Calculated properties

With rev-vdW-DF2 on r2SCAN+rVV10 geometries, we obtain for the reaction Si-O + HF → Si-F + H-O of one molecule with one Si-O bond in non-crystalline La₂Si₂O₇ (mean of representative bonds, n = 2) (remark: barely checked against measurements; a learned potential made the glass; probably about 0.2 eV too low, to judge by coupled cluster on molecules; the search is unsure in glasses with a metal; many such bonds gave no path; the molecule may have easier ways to react; at some sites the attacked bond doesn't fully break; includes the molecule's move from another atom, where it may react more easily) a barrier height from the molecule's lowest-energy configuration adjacent to the bond of 0.83 eV.
Calculations on the reaction N-H* + Ti(OMe)4 → N-Ti(OMe)3* + MeOH (first ligand exchange) on β-Si3N4(0001) with 6.0 NH2 and 6.0 NH per nm² (1.50 nm² cell) with RPBE//r2SCAN+rVV10 (remark: r2SCAN+rVV10 missed its lab check on barriers) yield an energy barrier relative to the adsorbed reactants of 0.61 eV, a TS energy relative to isolated reactants of 1.35 eV, an activation barrier for the reverse reaction, starting from the adsorbed products of 0.41 eV and an overall activation energy (maximum energy increase from any state to any later state, including desorption) of 1.35 eV.
With r2SCAN on r2SCAN+rVV10 geometries, we obtain for the reaction Si-O + HBr → Si-Br + H-O of one molecule with one Si-O bond in carbon-doped oxide (SiCOH) with one CH3 for every three Si (amorphous Si₃₀C₁₀O₅₅H₃₀ model) (at the bond with the most stable TS found) (remark: barely checked against measurements; the glass is a bond-switching model; probably about 0.2 eV too low, to judge by coupled cluster on molecules; the attacked bond doesn't fully break) a barrier height from the molecule's lowest-energy configuration adjacent to the bond of 1.15 eV.
Calculations on the etch step (*Ge)2(*GeBr)GeBr + Cl(g) → (*Ge)2GeBrCl + *GeBr• (Cl• breaking the Ge-Ge dimer bond) on dimer-reconstructed Ge(100)-(2×1) surface with each dimer atom capped by one Br (lateral cell area of 1.28 nm²) with r2SCAN+rVV10 (remark: this method missed its lab check on barriers; a barrierless path may exist; its electronic state is in doubt; semilocal DFT tends to lower or remove radicals' barriers) yield a ΔE‡ relative to the initial state of 0.04 eV and an effective barrier, defined as the largest rise from any state to a later state of 0.04 eV.
With HSE06-D3(BJ)//r2SCAN+rVV10, we obtain for the reaction GeH3Cl(g) → GeH3* + Cl* (dissociative adsorption; GeH3 goes to the Si rest atom and Cl to the Si adatom) at an adatom and the nearest rest atom (bare Si and bare Si) on 2×2 adatom structure of clean Si(111) (1.54 nm² slab cell) (remark: r2SCAN+rVV10 missed its lab check on barriers) an activation barrier relative to the adsorbed state of 0.47 eV, an E_TS relative to separated reactants of 0.00 eV, a barrier for the reverse reaction of 2.74 eV and an energetic span of the reaction path (largest rise from any state to a later one) of 0.47 eV.
Calculations on the reaction O-H* + TaF5 → O-TaF4* + HF (first ligand exchange) on hydroxylated α-Al2O3(0001), with 15.3 bridging OH per nm² (1.37 nm² cell) with r2SCAN+rVV10 (remark: this method missed its lab check on barriers) yield an energy barrier relative to the adsorbed reactants of 0.64 eV, a TS energy relative to isolated reactants of -1.39 eV, an activation barrier for the reverse reaction, starting from the adsorbed products of 0.93 eV and an overall activation energy (maximum energy increase from any state to any later state, including desorption) of 0.76 eV.
With r2SCAN+rVV10, we obtain for the reaction O-H* + BCl3 + NH3 → O-BCl2* + NH3·HCl (first ligand exchange) on α-cristobalite SiO₂(101) surface with 4.9 single silanol groups/nm² (periodic cell with a 1.63 nm² cross section) (remark: this method missed its lab check on barriers; a higher saddle may lie on the way; the saddle covers only a later part of the step) an E_act, referenced to the start of the path of 0.16 eV and a TS energy relative to isolated reactants of -2.36 eV.
Calculations on the ligand transfer F* + SiBr4 → Br* + SiFBr3, which hands Br to a top In atom (originally bonded to 3 O and 3 F) on fluorinated bixbyite In2O3(111), with 3.4 F per nm² (1.78 nm² cell) with RPBE//r2SCAN+rVV10 (remark: r2SCAN+rVV10 missed its lab check on barriers; a higher saddle may lie on the way; a lower path may exist; the barrier may be largely the molecule's release from another site; the reagent may bind far more strongly at the surface's O) yield an activation barrier relative to the adsorbed state of 1.08 eV and an overall energy barrier, desorption included (largest energy rise from any state to any later state) of 1.66 eV.
Calculations on the ligand transfer F* + SOCl2 → Cl* + SOFCl, which hands Cl to a top Al atom (originally bonded to 4 F and 2 O) on amorphous AlOF (1.39 nm² cell) with rev-vdW-DF2//r2SCAN+rVV10 (remark: r2SCAN+rVV10 missed its lab check on barriers; a higher saddle may lie on the way; a lower path may exist; one site of one small amorphous model; the barrier may be largely the molecule's release from another site; the starting site has a lower form) yield an activation barrier relative to the adsorbed state of 1.26 eV, a transition state energy with respect to the separated reactants of 0.53 eV and a backward barrier from an intermediate of 0.03 eV.
Calculations on the reaction PH2* → PH* + H* (decomposition of an adsorbed fragment; the group's H moves to a surface C atom that is bonded to its site) at two bonded surface atoms (C-PH2 and bare C) on otherwise H-covered diamond(110) (1.07 nm² cell) with HSE06-D3(BJ)//r2SCAN+rVV10 with a CCSD(T) cluster correction (remark: r2SCAN+rVV10 missed its lab check on barriers) yield an energy barrier of 0.80 eV and an activation energy of the backward reaction of 1.63 eV.
With RPBE//r2SCAN+rVV10, we obtain for the ligand transfer F* + SiF3Cl → Cl* + SiF4, which hands Cl to a top Ga atom (originally bonded to 3 F and 2 O) on F-terminated β-Ga₂O₃(010) (11.6 F/nm²) (lateral cell area of 1.37 nm²) (remark: r2SCAN+rVV10 missed its lab check on barriers; the barrier may be largely the molecule's release from another site; the surface is metastable, as it has a lower form) an activation barrier relative to the adsorbed state of 0.52 eV, a transition state energy with respect to the separated reactants of 0.96 eV and a reverse activation barrier relative to the adsorbed products of 0.24 eV.
With PBE0-D3(BJ) on r2SCAN+rVV10 geometries, we obtain for the reaction Si-O + NH3 → Si-NH2 + H-O of one molecule with one Si-O bond in non-crystalline ZrSiO₄ (attack on Si with 4 O ligands, at one bond of length 1.67 Å selected for a low TS, leaving O attached to 1 Si and 2 Zr at 98° and 105° relative to the bond) (remark: barely checked against measurements; a learned potential made the glass; other bonds change too; probably about 0.2 eV too low, to judge by coupled cluster on molecules; the search is unsure in glasses with a metal; includes the molecule's move from another atom, where it may react more easily; a higher saddle may lie on the way) a barrier height from the molecule's lowest-energy configuration adjacent to the bond of 1.09 eV.
Calculations on the ligand transfer F* + Al(CH3)3 → CH3* + AlF(CH3)2, which hands CH3 to a top Hf atom (originally bonded to 6 F) on non-crystalline HfOF₂ (lateral cell area of 1.39 nm²) with HSE06-D3(BJ)//r2SCAN+rVV10 (remark: r2SCAN+rVV10 missed its lab check on barriers; a higher saddle may lie on the way; one site of one small amorphous model; the barrier may be largely the molecule's release from another site) yield an activation barrier relative to the adsorbed state of 0.60 eV, a transition state energy with respect to the separated reactants of -0.87 eV and a reverse activation barrier relative to the adsorbed products of 0.88 eV.
Calculations on the ligand transfer F* + SiI4 → I* + SiFI3, which hands I to a top Li atom (originally bonded to 5 F) on LiF(100) slab (lateral cell area of 1.18 nm²) with rev-vdW-DF2//r2SCAN+rVV10 (remark: r2SCAN+rVV10 missed its lab check on barriers) yield an activation barrier relative to the adsorbed state of 1.02 eV, a transition state energy with respect to the separated reactants of 0.63 eV and a reverse activation barrier relative to the adsorbed products of 0.18 eV.
With RPBE//r2SCAN+rVV10, we obtain for the reaction O-WCl4* + H2O → O-WCl3(OH)* + HCl (co-reactant's ligand exchange; following O-H* + WCl5 → O-WCl4* + HCl; the grafted W is bonded to one O and one OH of the surface) on amorphous InGaZnO4 with 6.9 OH per nm² (1.16 nm² cell) (remark: r2SCAN+rVV10 missed its lab check on barriers; a higher saddle may lie on the way; a lower path may exist; one patch of a glass that a learned potential made; the barrier may be largely the molecule's release from another site; the reference surface relaxed to a lower form; the starting fragment isn't quite the equation's) an activation barrier relative to the adsorbed state of 1.27 eV, an E_TS relative to separated reactants of 0.98 eV and a backward barrier from an intermediate of -0.26 eV.
With HSE06-D3(BJ)//r2SCAN+rVV10, we obtain for the reaction Cl* + H* → HCl(g) (recombinative desorption) at two top atoms that face each other across a trough (Al-Cl and As-H) on otherwise clean AlAs(110) surface (periodic cell with a 1.36 nm² cross section) (remark: r2SCAN+rVV10 missed its lab check on barriers; no saddle was found) an energy barrier of 1.53 eV.
Calculations on the reaction SbH3(g) → SbH2* + H* (dissociative adsorption; SbH2 goes to the In atom and H to the As atom) at two bonded surface atoms (bare In and bare As) on clean InAs(110) surface (1.57 nm² slab cell) with ωB97M-V//r2SCAN+rVV10 (remark: r2SCAN+rVV10 missed its lab check on barriers) yield an activation barrier relative to the adsorbed state of 1.37 eV, an E_TS relative to separated reactants of 0.72 eV and a barrier for the reverse reaction of 1.34 eV.
Calculations on the reaction PH3(g) → PH2* + H* (dissociative adsorption; PH2 goes to the B atom and H to the Ge atom) at the two atoms of one dimer (bare Ge and bare B) on clean Ge(001)-(2×1) (2.56 nm² slab cell) with rev-vdW-DF2//r2SCAN+rVV10 (remark: r2SCAN+rVV10 missed its lab check on barriers) yield an activation barrier relative to the adsorbed state of 0.84 eV, an E_TS relative to separated reactants of -0.36 eV and a barrier for the reverse reaction of 0.93 eV.
Calculations on the reaction MoCl4* → MoCl3* + Cl* (further dissociation; following MoCl5 → MoCl4* + Cl*; the grafted Mo is bonded to three Rh of the surface) on clean (111) surface of Rh (0.99 nm² slab cell) with rev-vdW-DF2//r2SCAN+rVV10 (remark: not checked against measurements; its electronic state is in doubt; r2SCAN+rVV10's magnetism here may be an artefact) yield a reaction barrier of 0.30 eV and a barrier for the reverse reaction of 0.02 eV.
Calculations on the etch step (*Ge)(*Si)(*SiH)GeH + HF(g) → (*Ge)(*Si)GeHF + *SiH2 (HF breaking the Ge-Si dimer bond) on (2×1) Si₀.₅Ge₀.₅(100) with one hydrogen atom chemisorbed on each atom of the surface dimers (Ge bound before reaction to one H (1.54 Å), two Si (2.40 and 2.46 Å) and another Ge (2.44 Å), of which the 2.46 Å bond breaks, 1.22 nm² in-plane cell) with HSE06-D3(BJ)//r2SCAN+rVV10 (remark: r2SCAN+rVV10 missed its lab check on barriers; one random arrangement of the alloy) yield an activation barrier relative to the adsorbed reactants of 1.62 eV, a TS energy relative to isolated reactants of 1.42 eV, a reverse activation barrier of 1.76 eV and an overall E_a (max. rise from any state to a later state) of 1.62 eV.
With RPBE//r2SCAN+rVV10, we obtain for the reaction CH3* + H* → CH4(g) (recombinative desorption) at two top atoms that face each other across a trough (Ga-CH3 and Sb-H) on otherwise clean GaSb(110) surface (1.58 nm² slab cell) (remark: r2SCAN+rVV10 missed its lab check on barriers) a reaction barrier of 1.11 eV and an E_a,rev (from adsorbed products) of 2.17 eV.
Calculations on the reaction Ga(C2H5)3(g) + NH2* → NH(Ga(C2H5)2)* + C2H6(g) (exchange with a surface group; the two bonds swap partners) at a surface In atom on otherwise clean InN(10-10) surface (co-adsorbed H on an adjacent N, slab supercell with 1.61 nm² surface area per side) with RPBE//r2SCAN+rVV10 (remark: not checked against measurements; a higher saddle may lie on the way; other bonds change too; the surface rearranged as it relaxed) yield an activation barrier from an intermediate of 2.62 eV, an E_TS relative to separated reactants of 1.24 eV, a backward barrier from an intermediate of 2.01 eV and an overall activation energy, largest rise from any state to a later one, with desorption included of 2.62 eV.
Calculations on the reaction GeH4(g) + H* → GeH3* + H2(g) (exchange with a surface group; the molecule's Ge atom gives one of its own H atoms to the leaving group, and takes the surface's) at a surface N atom on GaN (000-1) face covered with adsorbed hydrogen (0.75 ML H coverage, 1.05 nm² surface cell) with rev-vdW-DF2//r2SCAN+rVV10 (remark: not checked against measurements; a lower path may exist) yield an activation barrier from an intermediate of 2.89 eV, an E_TS relative to separated reactants of 2.33 eV and an E_a,rev (from adsorbed products) of 2.29 eV.
With r2SCAN+rVV10, we obtain for the reaction Si-O + NH3 → Si-NH2 + H-O of one molecule with one Si-O bond in non-crystalline CaMgSi₂O₆ (at one 1.6 Å bond picked as typical, with the attacked Si bonded to 4 O, and the leaving O to 1 Si, 1 Mg and 1 Ca at angles of 118° and 144° to the bond) (remark: barely checked against measurements; a learned potential made the glass; other bonds change too; probably about 0.2 eV too low, to judge by coupled cluster on molecules; the search is unsure in glasses with a metal; includes the molecule's move from another atom, where it may react more easily; leaves out any barrier to the bond's final parting) a barrier height from the molecule's lowest-energy configuration adjacent to the bond of 1.49 eV.